formula	case	functional	remark	result
Si2H6 adsorbate on a clean NiSi(010) substrate, space group Pnma (No. 62, standard setting), b shortest	molecularly adsorbed at 0.89 per nm²	rev-vdW-DF2	the thin slab distorts; the surface is metastable, as it has a lower form; at best metastable, as a reacted form is lower in r2SCAN+rVV10	shortest Si-Ni bond length between adsorbate and surface 2.30 Å
SiH3 on Ni(111)	-	rev-vdW-DF2	-	minimum adsorbate–surface Si–Ni distance 2.19 Å; minimum adsorbate–surface H–Ni distance 1.57 Å; maximum Si-H bond length within the adsorbate 1.74 Å
SiH3(NiPr2) adsorbed on a bare NiAl(110) slab	molecularly adsorbed at 1.08 per nm²	r2SCAN+rVV10	partly dissociated, with a bond stretched by over 18%	shortest Si-Ni bond length between adsorbate and surface 2.28 Å; shortest H-Ni bond length between adsorbate and surface 1.53 Å; largest Si-H bond length change, adsorbed minus free molecule 0.276 Å; largest Si-N bond length change, adsorbed minus free molecule 0.032 Å; largest C-N bond length change, adsorbed minus free molecule 0.019 Å